First-principles data

Compound, Symmetry, Functional, Remark, B/G ratio, Longitudinal speed of sound [km/s], Transverse wave speed cT [km/s], Average sound speed v_avg [km/s], Characteristic Debye temperature Θ [K], Lower limit of lattice thermal conductivity [W m-1 K-1]
tetragonal CsNi(CN)2Cl, #139, r2SCAN, -, 2.24, 4.13, 2.18, 2.44, 268, 0.64
monoclinic Ba2Ni2In3, #12, r2SCAN, "metallic, and in good metals electrons carry most of the heat", 2.30, 3.39, 1.78, 1.99, 200, 0.44